Task: estimate the r²SCAN on HSE06 geometries result for a boron vacancy next to a nitrogen-on-boron antisite in h-boron nitride (at the measured lattice, charge -2, spin 1/2, about C1 symmetry, nucleus: B with 3 N at 1.43 to 1.48 Å, 2.39 Å from the atom with the most spin).
Answer: quadrupole coupling eQVzz/h of ¹¹B 3.15 MHz and net spin on the atom (in its Voronoi cell) 0.088 electrons